With HISS, we obtain for interstitial H near the interface of pseudomorphic In0.5Ga0.5As on InP(001) (3.1 Å into the In0.5Ga0.5As from interface 1, bonded to 1 As at charge +1, bonded to 1 Ga at charge -1) (remark: one site in one model; one charge is only metastable; the same calculation in HSE06 missed its lab check) a transition level above valence band of In0.5Ga0.5As (+1/0) of 1.29 eV and a transition level above valence band of In0.5Ga0.5As (+1/-1) of 0.95 eV.
With TASK, we obtain for near-interface In vacancy in Al2O3/In0.5Ga0.5As(110) (7.0 Å from interface 2 on the In0.5Ga0.5As side, lower In0.5Ga0.5As (110) abutting Al2O3, 4×As coordination) (remark: one site in one model; a metastable level in HSE06; the defect moves or rebonds away from this site; the same calculation in HSE06 missed its lab check) a transition level above valence band of In0.5Ga0.5As (+3/+2) of 0.14 eV and a transition level above valence band of In0.5Ga0.5As (+1/0) of 0.48 eV.